Calculated properties

1. Sr2P2S6·10H2O (space group P-1): r²SCAN+rVV10 elastic tensor component C45 0.1 GPa, elastic tensor component C46 -0.5 GPa, elastic tensor component C56 -1.3 GPa
2. monoclinic SrAg₂GeSe₂S₂ (space group C2, #5): r²SCAN elastic tensor component C46 -0.7 GPa
3. tetragonal CaCr₄C₄ (space group I4/m, #87): r²SCAN elastic tensor component C11 303 GPa, elastic tensor component C12 103 GPa, elastic tensor component C13 150 GPa, elastic tensor component C33 285 GPa, elastic tensor component C44 126 GPa, elastic tensor component C66 97.9 GPa
4. CuC2S2O6F6 (space group P-1): r²SCAN+rVV10 elastic tensor component C24 0.3 GPa, elastic tensor component C25 -0.3 GPa, elastic tensor component C26 -0.1 GPa, elastic tensor component C34 -1.6 GPa, elastic tensor component C35 1.3 GPa, elastic tensor component C36 -0.1 GPa
5. tetragonal MgVRhIr (space group P4mm, #99): r²SCAN elastic tensor component C11 325 GPa, elastic tensor component C12 98.5 GPa, elastic tensor component C13 146 GPa, elastic tensor component C33 181 GPa, elastic tensor component C44 109 GPa, elastic tensor component C66 90.1 GPa
6. monoclinic MnVTe₄ (space group P2/m, #10): r²SCAN+rVV10 elastic tensor component C44 28.9 GPa, elastic tensor component C55 12.4 GPa, elastic tensor component C66 13.1 GPa, elastic tensor component C15 0.1 GPa, elastic tensor component C25 -6.4 GPa, elastic tensor component C35 7.2 GPa
7. Sc2Au (space group Pnma): r²SCAN elastic tensor component C44 51.9 GPa, elastic tensor component C55 19.6 GPa, elastic tensor component C66 45.6 GPa
8. tetragonal HfTi₂Nb (space group P4/mmm, #123): r²SCAN elastic tensor component C11 171 GPa, elastic tensor component C12 82.4 GPa, elastic tensor component C13 93.6 GPa, elastic tensor component C33 153 GPa, elastic tensor component C44 37.9 GPa, elastic tensor component C66 45.4 GPa
9. monoclinic Gd₃ONSe₂ (space group C2/m, #12): r²SCAN elastic tensor component C46 9.1 GPa
10. Mo4MnSiB2 (space group I4/mcm): r²SCAN elastic tensor component C11 438 GPa, elastic tensor component C12 172 GPa, elastic tensor component C13 194 GPa, elastic tensor component C33 394 GPa, elastic tensor component C44 193 GPa, elastic tensor component C66 146 GPa
11. orthorhombic Ni₂PdB (space group Cmcm, #63): r²SCAN elastic tensor component C44 64.5 GPa, elastic tensor component C55 131 GPa, elastic tensor component C66 113 GPa
12. monoclinic RbGaH₂AsO₄F₃ (space group C2/c, #15): r²SCAN elastic tensor component C11 97.4 GPa, elastic tensor component C12 16.6 GPa, elastic tensor component C13 10.0 GPa, elastic tensor component C22 43.3 GPa, elastic tensor component C23 15.1 GPa, elastic tensor component C33 58.7 GPa
13. triclinic C₂₀H₁₈N₄NiO₆ (space group P1̄, #2): r²SCAN+rVV10 elastic tensor component C24 -2.7 GPa, elastic tensor component C25 0.7 GPa, elastic tensor component C26 20.9 GPa, elastic tensor component C34 -3.0 GPa, elastic tensor component C35 3.0 GPa, elastic tensor component C36 -3.4 GPa
14. CuAlCl4 (space group P-42c): r²SCAN elastic tensor component C11 21.0 GPa, elastic tensor component C12 6.6 GPa, elastic tensor component C13 14.8 GPa, elastic tensor component C33 29.8 GPa, elastic tensor component C44 12.9 GPa, elastic tensor component C66 5.9 GPa
15. h-ZrRuP (space group P6̄2m, #189): r²SCAN elastic tensor component C11 351 GPa, elastic tensor component C12 150 GPa, elastic tensor component C13 171 GPa, elastic tensor component C33 328 GPa, elastic tensor component C44 99.4 GPa
16. Cu2HfTe2Se (space group C2/m): r²SCAN elastic tensor component C44 20.9 GPa, elastic tensor component C55 26.7 GPa, elastic tensor component C66 21.6 GPa, elastic tensor component C15 10.7 GPa, elastic tensor component C25 5.4 GPa, elastic tensor component C35 7.1 GPa